Q: What does r²SCAN give for the (10-10) surface of TaWIr6 (space group P-6m2) (ending in 2 Ir over TaIr)?
A: The WF is 5.1 eV.

Q: What does r²SCAN give for the (10-10) surface plane of ScNiSn (space group P-62m, No. 189) (Sc termination above Ni)?
A: The WF is 3.7 eV.

Task: estimate the r²SCAN result for the (10-10) surface plane of Ca9Ge3N2 (space group P-3m1, No. 164) (2 Ca termination above CaGeN, 2 Ca and CaGeN).
Answer: WF 3.0 eV

Q: What does r²SCAN give for the (100) surface plane of La3Ni3Si7 (space group Amm2, No. 38) (LaNi2Si4 termination above La2NiSi3)?
A: The WF is 4.4 eV.

Q: What does r²SCAN+rVV10 give for the (101) surface plane of Ca11Bi10 (space group I4/mmm, No. 139) (half a plane of Ca termination above Ca)?
A: The WF is 3.4 eV.

Q: What does r²SCAN give for the (111) surface plane of Au2ZrAl (space group Fm-3m, No. 225) (Au termination above Zr)?
A: The WF is 4.7 eV.

Q: What does r²SCAN give for the (210) surface plane of ZrMoGe (space group Pnma, No. 62) (Ge termination above Zr)?
A: The WF is 4.3 eV.

Task: estimate the r²SCAN result for the (101) surface plane of CeCr2Si2C (space group P4/mmm, No. 123) (half a plane of CrC termination above Si).
Answer: WF 4.3 eV

Q: What does r²SCAN give for the (111) surface plane of B2 WMo (W termination above Mo)?
A: The WF is 4.2 eV.

Q: What does r²SCAN give for the (110) surface plane of TmBe13 (space group Fm-3c, No. 226) (half a plane of TmBe termination above Be)?
A: The WF is 4.0 eV.

Task: estimate the r²SCAN+rVV10 result for the (101) surface of Sc4AsTe4 (space group C2/m) (ending in Sc4AsTe4 over Sc4AsTe4).
Answer: WF 4.1 eV

Q: What does r²SCAN give for the (10-11) surface plane of Hf8C5N3 (space group R-3m, No. 166) (half a plane of Hf termination above C3N)?
A: The WF is 3.5 eV.

Q: What does r²SCAN give for the (001) surface plane of TaWB (space group Cmcm, No. 63) (half a plane of TaWB termination above TaWB)?
A: The WF is 4.0 eV.

Task: estimate the r²SCAN result for the (110) surface plane of LaIn3 (space group Pm-3m, No. 221) (2 In termination above LaIn).
Answer: WF 4.0 eV

Task: estimate the r²SCAN result for the (100) surface plane of A15 V3Al (half a plane of V termination above V2Al).
Answer: WF 4.0 eV

Task: estimate the r²SCAN result for the (0001) surface plane of Th7Ir3 (space group P63mc, No. 186) (4 Th termination above 3 Th).
Answer: WF 3.0 eV

Task: estimate the r²SCAN result for the (001) surface plane of FePt5 (space group Cmmm, No. 65) (3 Pt termination above FePt2).
Answer: WF 5.5 eV

Q: What does r²SCAN give for the (011) surface plane of Zr5Pd9P7 (space group Amm2, No. 38) (P termination above Pd)?
A: The WF is 4.0 eV.

Task: estimate the r²SCAN result for the (101) surface plane of BaLu2O4 (space group Pnma, No. 62) (Lu termination above BaO).
Answer: WF 3.7 eV

Task: estimate the r²SCAN result for the (001) surface of Ti3AlN (space group Cmcm) (ending in TiAl over Ti).
Answer: WF 4.1 eV

Q: What does r²SCAN give for the (11-20) surface plane of ErMgPd (space group P-62m, No. 189) (2 Mg termination above 3 Pd)?
A: The WF is 3.4 eV.

Task: estimate the r²SCAN result for the (001) surface plane of Fe14CoGe (space group Cmmm, No. 65) (4 Fe termination above 4 Fe and 4 Fe).
Answer: WF 4.9 eV

Task: estimate the r²SCAN result for the (001) surface plane of Sr2Pt3AuGa4 (space group P-4m2, No. 115) (half a plane of Sr termination above Ga).
Answer: WF 2.2 eV

Task: estimate the r²SCAN result for the (001) surface of Ti3Sn (space group Cmcm) (ending in Ti3Sn over Ti3Sn).
Answer: WF 4.2 eV